Simulation summary

crystal	case	theory	remark	result
N dangling bond (backed by three Ga) with added H near the interface of Al2O3 on Al0.25Ga0.75N(0001)	1.2 Å from the Al₂O₃/N-face Al₀.₂₅Ga₀.₇₅N(000-1) interface (interface 2), on the Al₀.₂₅Ga₀.₇₅N side	r²SCAN	one site in one model; a lower structure may be missing; not checked against measurements	passivation reaction energy (negative if exothermic) exchanging atoms with H2 molecules (Fermi level at mid-gap of Al0.25Ga0.75N) -1.98 eV
threefold-coordinated Si site (two Si neighbors, one O neighbor) with H added to its dangling bond near the Al₂O₃/Si(001) boundary	0.6 Å deep in Si, interface 2, bottom Si(001)/Al₂O₃ interface	r²SCAN	one site in one model; a lower structure may be missing; the same calculation in HSE06 missed its lab check	passivation reaction energy (negative if exothermic) exchanging atoms with H2 molecules (Fermi level at mid-gap of Si) -1.09 eV
W replacing Ga, with added H, close to the interface of the a-SiO₂/a-InGaZnO₄ heterostructure, model no. 2	z = 2.5 Å into amorphous InGaZnO₄, with z = 0 at interface 1	r²SCAN	one site in one model; includes a wider rearrangement of the stack; the passivant doesn't stay bonded at the defect; an unsure charge correction; its depth differs with its charge; not checked against measurements	passivation reaction energy (negative if exothermic) exchanging atoms with H2 molecules (Fermi level at mid-gap of amorphous InGaZnO4) -1.92 eV
Si dangling bond (backed by two N and one O) with added H near the interface of Si2N2O on Si(001)	z = 3.5 Å into amorphous Si₂N₂O, with z = 0 at interface 1	r²SCAN	one site in one model; a lower structure may be missing; not checked against measurements	passivation reaction energy (negative if exothermic) exchanging atoms with H2 molecules (Fermi level at mid-gap of Si) -1.75 eV
oxygen-vacancy–hydrogen complex near the interface of an amorphous HfO₂ film on amorphous In₂O₃	z = 2.4 Å into amorphous In₂O₃, with z = 0 at interface 1	r²SCAN	one site in one model; a lower structure may be missing; the passivant doesn't stay bonded at the defect; includes a wider rearrangement of the stack; not checked against measurements	passivation reaction energy (negative if exothermic) exchanging atoms with H2 molecules (Fermi level at mid-gap of amorphous In2O3) -1.43 eV
substitutional hafnium (Hf_Zn) with additional hydrogen near the a-HfO₂/a-InGaZn₄O₇ heterointerface	z = 2.1 Å into amorphous InGaZn₄O₇, with z = 0 at interface 1	r²SCAN	one site in one model; not checked against measurements	passivation reaction energy (negative if exothermic) exchanging atoms with H2 molecules (Fermi level at mid-gap of amorphous InGaZn4O7) -1.53 eV
substitutional tungsten (W_Ga) with additional hydrogen near the a-Al₂O₃/a-InGaZnO₄ heterointerface	z = 0.5 Å into amorphous InGaZnO₄, with z = 0 at interface 1	HISS	one site in one model; includes a wider rearrangement of the stack; the passivant doesn't stay bonded at the defect; not checked against measurements	passivation reaction energy (negative if exothermic) exchanging atoms with H2 molecules (Fermi level at mid-gap of amorphous InGaZnO4) -1.02 eV
oxygen-vacancy–hydrogen complex near the interface of an amorphous Al₂O₃ film on amorphous InGaZn₄O₇	z = 0.4 Å into amorphous Al₂O₃, with z = 0 at interface 2	HSE06	one site in one model; a nearby site is lower; a lower state of another sort isn't counted; includes a wider rearrangement of the stack; an unsure charge correction; a lower structure may be missing; the passivant doesn't stay bonded at the defect; not checked against measurements	passivation reaction energy (negative if exothermic) exchanging atoms with H2 molecules (Fermi level at mid-gap of amorphous InGaZn4O7) -2.95 eV
Ga vacancy with added H near the interface of amorphous HfO₂ on amorphous InGa₃Zn₂O₈	z = 3.0 Å into amorphous InGa₃Zn₂O₈, with z = 0 at interface 1	HSE06	one site in one model; includes a wider rearrangement of the stack; the passivant doesn't stay bonded at the defect; its depth differs with its charge; not checked against measurements	passivation reaction energy (negative if exothermic) exchanging atoms with H2 molecules (Fermi level at mid-gap of amorphous InGa3Zn2O8) -2.21 eV
threefold-coordinated Ge defect (bonded to three Ge) to which H is added, near the interface of HfO₂ on (001)-oriented Ge	at a depth of 0.4 Å in Ge, measured from interface 1 between its upper (001) face and HfO₂	HISS	one site in one model; a lower structure may be missing; not checked against measurements	passivation reaction energy (negative if exothermic) exchanging atoms with H2 molecules (Fermi level at mid-gap of Ge) -0.51 eV
SiO₂ on Si₀.₇₅Ge₀.₂₅(110) with the in-plane lattice parameter of the Si₀.₇₅Ge₀.₂₅ fixed to that of Si	Si dangling bond (backed by three Si, a centre of the Pb family) with added H near the interface, in the Si₀.₇₅Ge₀.₂₅, 1.0 Å away from interface 1	r²SCAN	one site in one model; a lower structure may be missing; the same calculation in HSE06 missed its lab check	passivation reaction energy (negative if exothermic) exchanging atoms with H2 molecules (Fermi level at mid-gap of Si0.75Ge0.25) -1.11 eV
(001) silicon with a Si₄O₅N₂ overlayer	Si dangling bond (backed by three Si, a model of the Pb1 centre) with added H near the interface, 1.1 Å deep in Si, measured from interface 2	HSE06	one site in one model; a lower structure may be missing; this method missed its lab check	passivation reaction energy (negative if exothermic) exchanging atoms with H2 molecules (Fermi level at mid-gap of Si) -1.06 eV